Computed values

r²SCAN run on Eu1 Li2 Si1 Te4 (110) [I-42m, #121] finished: surface energy σ = 0.33 J/m2
r²SCAN run on Nb2InC MAX phase [P63/mmc], (10-10) surface finished: surface energy σ = 1.82 J/m2